First-principles data

monoclinic C₂H₆N₄Se₂ (#14), under biaxial strain of +0.5% in the (001) plane by r²SCAN+D3(BJ) => m_e* 3.42 m_0
ZnSiO₃ ilmenite, (101̄0) biaxial strain, ε_∥ = +2%, ε_⊥ = 0 by PBEsol => m_e* 0.32 m_0
trigonal Ba₃SrZn₃H₁₄ (#157) by PBEsol => m_e* 0.93 m_0
Hg2GeSiP4 (I-4) by r2SCAN => m_e* 0.09 m_0
Al2GaPAs2 (Imm2) by LDA (remark: doubtful: the differences between the cells may be largely numerical noise or rounding) => m_e* 0.32 m_0
monoclinic Cu₄Sb₄Se₃STe₄ (#6), under biaxial strain of -3% in the (001) plane by rev-vdW-DF2 => m_e* 0.14 m_0
Li3NbO4 (I-42m) by PBEsol => m_e* 2.42 m_0
rhombohedral Sc₆WO₁₂ (#148) by PBEsol (remark: doubtful) => m_e* 4.04 m_0